At the PET-OMAD-S (machine-learned potential) level, Al at the Ga position (Al(Ga)) in monoclinic GaCd2AgS2Se2 [No. 6] (1 out of 4) shows a substitution energy E_sub of -0.72 eV.
According to r2SCAN meta-GGA, Mg at the W position (Mg(W)) in orthorhombic Pt2W [No. 71] (1 out of 9) has a substitution energy E_sub of -0.66 eV.
At the MACE-MPA-0 (machine-learned potential) level, Si substituting for Sb in BaRh2Sb [R-3m] (1 in 8) shows a substitution energy E_sub of -0.01 eV.
At the DFT (PBEsol) level, Zr substituting for Ta (site 1 of 4) in Ta5Mo3 [I4mm] (1 in 20) shows a substitution energy E_sub of 0.57 eV.
At the LAK level, Pd at the Si position (Pd(Si)) (next to 4 Hf and 4 Si) in monoclinic HfSi2 [No. 15] (1 out of 20) (remark: doubtful: it includes the strain energy of another functional's geometry) shows a substitution energy E_sub of -0.43 eV.
At the PET-MAD-S 1.6 (machine-learned potential) level, Bi substituting for Pb (next to 4 S and 2 Se) in PbSnSSe [P2/m] (1 in 8) shows a substitution energy E_sub of 0.84 eV.
At the PET-OMat-S+D3(BJ) (machine-learned potential) level, Se at the S position (Se(S)) (next to 4 Ag and 2 Y) in monoclinic AgYCaS3 [No. 12] (1 out of 18) (remark: doubtful: this method may have relaxed the cell to another structure than the given one) shows a substitution energy E_sub of 0.41 eV.
According to GAM, Ag at the Zn position (Ag(Zn)) in rhombohedral Mn3ZnO7 [No. 148] (1 out of 4) (remark: not the ground state; doubtful: it includes the strain energy of another functional's geometry) has a substitution energy E_sub of 3.21 eV.